First-principles data

Calculations on VF2 in P42/mnm (+1% biaxial strain in the (001) plane, other dimensions held) with MACE-MPA-0 (machine-learned potential) yield an energy relative to the unstrained cell of 1.033 meV/atom and a mean in-plane stress, positive in tension of 1.246 GPa.
With PBEsol, we obtain for a sheet of MoWS3Se (remark: doubtful) an electron affinity of 3.66 eV.
Calculations on CoFeB2 in Pmn21 with PET-OMat-S (machine-learned potential) yield a volume of 7.9 Å³ per atom.
Calculations on Al2GaInSb4 in Pmm2 with r2SCAN (remark: doubtful) yield a static dielectric constant of 13.9.
With PBE+D3(BJ)-ATM, we obtain for zinc-blende GaN in F-43m (+2.4% biaxial strain in the (001) plane, other dimensions held) an energy relative to the unstrained cell of 15.75 meV/atom and a mean in-plane stress, positive in tension of 8.649 GPa.
With vdW-DF, we obtain for RhPtO4 in Cmmm a volume of 11.4 Å³ per atom.
Calculations on Ge3Si3N8 in C2 (-1.5% biaxial strain in the (001) plane) with MACE-MPA-0 (machine-learned potential) yield a volume of 10.5 Å³ per atom.
With PBEsol, we obtain for HfZr2TiN4 in C2/m (+2% uniaxial strain along [001]) a density of states within about 0.2 eV of the Fermi level of 0.364 states/eV per atom, an energy relative to the unstrained cell of 4.808 meV/atom and a uniaxial stress, positive in tension of 6.990 GPa.
Calculations on LiBiSn2O6 in R3 (at 4 GPa) with PBEsol yield a hole mass (harmonic mean over directions) of 1.602 m_e.
With r2SCAN, we obtain for SnGeSi in P3m1 (-2% uniaxial strain along [11-20]) a volume of 25.4 Å³ per atom.
Calculations on Ge2Si in P3m1 (-1.5% uniaxial strain along [11-20]) with PBEsol yield an energy relative to the unstrained cell of 2.199 meV/atom and a uniaxial stress, positive in tension of -2.138 GPa.
Calculations on NiCoFe2 in P4/mmm (+0.5% biaxial strain in the (001) plane) with PW91 (remark: doubtful) yield a volume of 11.3 Å³ per atom.
With PBEsol, we obtain for TiZrHf2O8 in Pm a lattice constant a of 5.336 Å, a lattice constant b of 3.401 Å, a lattice constant c of 7.575 Å, a density of 7.785 g/cm³, a mean distance to the nearest neighbour of 2.019 Å and a β of the conventional cell of 104.5 °.
With PBE, we obtain for GaScSi2O7 in C2 (at 15 GPa) a calculated smallest direct gap of 4.711 eV.
With RPBE, we obtain for Ba2LaNbO6 in C2/m a formation energy of -2.99 eV per atom.
With LAK, we obtain for Ag2Ga2SeS3 in Cm (P1 order with 67% unlike pairs) (remark: doubtful: it includes the strain energy of another functional's geometry) an energy relative to the C2 order of 32.64 meV/atom.
With r2SCAN, we obtain for Li6SiWSe8 in P-42m (remark: doubtful: it includes the strain energy of another functional's geometry) a formation energy of -0.94 eV per atom.
With rev-vdW-DF2, we obtain for Sn2CuGeO4 in Cm a volume of 15.0 Å³ per atom.
Calculations on SnSiO4 in P2 (-4.5% uniaxial strain along [010]) with PBEsol yield a lattice constant a of 5.815 Å, a lattice constant b of 5.013 Å, a lattice constant c of 8.449 Å, a density of 4.309 g/cm³, a mean distance to the nearest neighbour of 1.719 Å and a shortest distance from Si to its first shell of neighbours of 1.618 Å.
With PET-MAD-S 1.6 (machine-learned potential), we obtain for GaScP2 in R-3m (remark: without LO-TO splitting) a highest zone-center phonon frequency of 334 cm⁻¹.
With r2SCAN, we obtain for a sheet of Bi3SbTe6 (+1.2% biaxial strain in its plane) an ionization potential of 5.45 eV.
Calculations on Sr2Pt5Cd5 in P-6m2 with PBE yield a formation energy of -0.46 eV per atom.
Calculations on Co2RuSi6 in Immm with PBE yield a density of 5.263 g/cm³, a mean distance to the nearest neighbour of 2.339 Å, a lattice constant a of 3.811 Å, a lattice constant b of 5.647 Å, a lattice constant c of 11.36 Å and a mean distance from the Ru site to its 8 nearest neighbours of 2.453 Å.
Calculations on LiCu in R-3m with PBE yield a density of states within about 0.2 eV of the Fermi level of 0.338 states/eV per atom and a mean Fermi velocity of 9.003 10⁵ m/s.
With PBEsol, we obtain for lithium scandium oxide in R-3m a shear modulus (Hill average) of 70.00 GPa, a Young's modulus (Hill average) of 174.7 GPa, a highest zone-centre vibration of the computed cell of 568.8 cm⁻¹, a Poisson's ratio (Hill average) of 0.248, a longitudinal speed of sound in a polycrystal of 7.752 km/s and a transverse speed of sound in a polycrystal of 4.490 km/s.
Calculations on Zr2SrBaO6 in Fm-3m with WC (remark: doubtful) yield a hole mass (harmonic mean over directions) of 1.192 m_e.
With PET-OMat-S (machine-learned potential), we obtain for Nb5TaC5 in Cm a shear modulus (Hill average) of 145.6 GPa and a Young's modulus (Hill average) of 362.1 GPa.
With PBEsol, we obtain for Ti2SnSr3O9 in Cmmm (+2.4% biaxial strain in the (001) plane, other dimensions held) a mean distance to the nearest neighbour of 2.129 Å, a shortest distance from Ti to its first shell of neighbours of 1.965 Å and a longest distance from Ti to its first shell of neighbours of 2.011 Å.
With PBEsol, we obtain for Ba3P in P63/mcm a volume of 53.9 Å³ per atom.
Calculations on NiCoSi2 in Pmn21 (-1.5% biaxial strain in the (100) plane) with PBE yield a longest distance from Co to its first shell of neighbours of 2.741 Å and a strain normal to the (100) plane of 2.708 %.
Calculations on NiPtFe in P3m1 (+3% biaxial strain in the (0001) plane) with PBEsol yield a volume of 13.1 Å³ per atom.
Calculations on InTlAsCl in Fmmm with LDA yield a lowest optical phonon at the zone centre (negative if imaginary) of 29.87 cm⁻¹.